Simulation summary

We ran HSE06 on trigonal SrFeRuO6 (P312) (remark: doubtful) and found that its maximum local spin moment is 2.612 Bohr magnetons.

When a neutral Rb vacancy in Rb2ScAgF6 (Fm-3m) (30-atom cell) is calculated with PBEsol (remark: doubtful), the maximum local spin moment is 0.282 Bohr magnetons.

We ran HSE06 on the (110) surface plane of elpasolite Rb2NaCrF6 (11.9 Å thin film) and found that its maximum local spin moment is 2.582 Bohr magnetons.

We ran PBEsol on tetragonal Cs2MoF5 (P4/mmm) and found that its maximum local spin moment is 2.356 Bohr magnetons.

When monoclinic MgSnFeF6 (C2) is calculated with r²SCAN+rVV10, the maximum local spin moment is 3.527 Bohr magnetons.

We ran AM05 on triclinic Cu3NiV4O14 (P1) (remark: doubtful: the run may have ended in a false, metastable or unconverged electronic or spin state) and found that its maximum local spin moment is 1.449 Bohr magnetons.

We ran HSE06 on tetragonal dysprosium vanadate (DyVO4) (I41/amd) and found that its maximum local spin moment is 4.940 Bohr magnetons. Measurements on DyVO4 (I41/amd) find an ordered moment of 9 μB (for Dy, 1.85 K).

When USiO4 (I41/a) is calculated with PBEsol+SOC, the maximum local spin moment is 1.643 Bohr magnetons and the maximum absolute m_orb over all atomic sites is 2.230 Bohr magnetons.

We ran M06-SX on monoclinic Cu2NiSiO5 (C2/m) and found that its maximum local spin moment is 1.766 Bohr magnetons.

We ran r2SCAN on Ag2MnCr2S6 (C2/m) and found that its maximum local spin moment is 3.219 Bohr magnetons.

When orthorhombic Rb2MnSe2 (Ibam) is calculated with r2SCAN (remark: not the ground state), the maximum local spin moment is 4.443 Bohr magnetons.

We ran TM on Mn2InTaO6 (R3) and found that its maximum local spin moment is 4.401 Bohr magnetons.

When Sb substituting for Se (site 8 of 9) in rhombohedral Nb4MoSSe9 (R3m) (doped with 11.1% antimony) is calculated with HSEsol, the maximum local spin moment is 0.695 Bohr magnetons.

When monoclinic Rb2TlTb3S6 (C2/m) is calculated with PBEsol, the maximum local spin moment is 5.861 Bohr magnetons.

We ran BEEF-vdW on the (010) surface of FeF2 (Pbcn) (11.5 Å film) (remark: not the ground state) and found that its maximum local spin moment is 3.688 Bohr magnetons.

When cubic Rb2MnI6 (Fm-3m) is calculated with HSE06, the maximum local spin moment is 4.176 Bohr magnetons.

We ran r2SCAN on Gd3YCu2O8 (Amm2) and found that its maximum local spin moment is 6.911 Bohr magnetons.

When trigonal NbVI6 (P-31m) is calculated with r²SCAN+D3(BJ)-ATM, the maximum local spin moment is 2.578 Bohr magnetons.

When a neutral Na vacancy in tetragonal CsRbNa2S2 (P4mm) (48-site supercell) is calculated with DD-r²SCANH, the maximum local spin moment is 0.192 Bohr magnetons.

When monoclinic potassium neodymium tungstate (KNdW2O8) (C2/m) is calculated with TM, the maximum local spin moment is 2.794 Bohr magnetons.

We ran PBEsol on the (110) surface plane of tetragonal ScZrRuCo (P4mm) (9.0 Å thin film) (remark: doubtful) and found that its maximum local spin moment is 0.000 Bohr magnetons.

When FeOBr (P2/c) is calculated with r²SCAN+rVV10, the maximum local spin moment is 3.839 Bohr magnetons.

We ran r2SCAN on a neutral Bi-on-Cd antisite (next to 6 S) in CdBiS2Cl (C2/m) (30-atom cell) and found that its maximum local spin moment is 0.208 Bohr magnetons.

When rhombohedral BaNiSe2O8 (R-3) is calculated with r2SCAN, the maximum local spin moment is 1.714 Bohr magnetons.